non-crystalline SiCN hydrogenated to 39 at.% H (cell formula Si36N22C28H54), reaction Si-C + HF → Si-F + H-C of one molecule with one Si-C bond, at a 1.91 Å scissile bond chosen as representative, where the attacked silicon has 1 N and 3 C ligands and the leaving carbon binds 4 Si, its other bonds at 99°, 102° and 108° to this one | PBE0-D3(BJ) on r2SCAN+rVV10 geometries (remark: the glass is a bond-switching model) | computed electronic gap of the cell at k = 0 before the gas molecule enters 5.46 eV | computed HOMO–LUMO gap of the reactant-complex cell at Γ 5.48 eV | computed zone-centre energy gap of the cell at the reaction's saddle point 5.31 eV | computed cell bandgap at the Γ point after the reaction 5.49 eV